DFT results

Task: estimate the DFT-LDA result for orthorhombic Al3 As1 P2 (#44).
Answer: heat of formation -0.56 eV atom⁻¹

Task: estimate the HSE result for Ti2NbSi3 (P-6m2) (remark: doubtful: it includes the strain energy of another functional's geometry).
Answer: heat of formation -0.46 eV atom⁻¹

Q: What does PBEsol+D3 give for tetragonal strontium cadmium silicide SrCd2Si2 (#139) (remark: doubtful: it includes the strain energy of another functional's geometry)?
A: The heat of formation is -0.27 eV atom⁻¹.

Task: estimate the DFT-LDA result for chalcopyrite AgTlSe2 (remark: doubtful: it includes the strain energy of another functional's geometry).
Answer: heat of formation -0.11 eV atom⁻¹

Q: What does GGA-PBEsol give for MgHfZrIn3 (I4/mmm)?
A: The heat of formation is -0.22 eV atom⁻¹.

Q: What does r²SCAN give for tetragonal intermetallic Pt2AuCu (#123)?
A: The heat of formation is -0.03 eV atom⁻¹.

Q: What does r²SCAN give for monoclinic silver lead selenide Ag2Pb2Se3 (#12)?
A: The heat of formation is -0.39 eV atom⁻¹.

Task: estimate the GGA-PBEsol result for BaPdSiGe2 (I4mm).
Answer: heat of formation -0.62 eV atom⁻¹

Q: What does r²SCAN give for trigonal barium iridium tin oxide BaIrSnO6 (#149) (remark: not the ground state)?
A: The heat of formation is -1.68 eV atom⁻¹.

Q: What does r²SCAN give for trigonal calcium magnesium oxide Ca2MgO3 (#164)?
A: The heat of formation is -3.09 eV atom⁻¹.

Task: estimate the r2SCAN+rVV10 result for trigonal Al2 As1 B2 P3 (#156).
Answer: heat of formation -0.26 eV atom⁻¹

Task: estimate the r²SCAN result for AgAl3As2Se2 (P-4m2).
Answer: heat of formation -0.67 eV atom⁻¹